Calculated properties

- solid Pd(C12H28NP2Te2)2 (C12H28NP2Te2 has SMILES CC(C)P(=[Te])(N=P([Te-])(C(C)C)C(C)C)C(C)C), molecular solid, space group: P-1, formula units per primitive cell: 1: rev-vdW-DF2 lowest optical phonon frequency at q = 0 33 cm^-1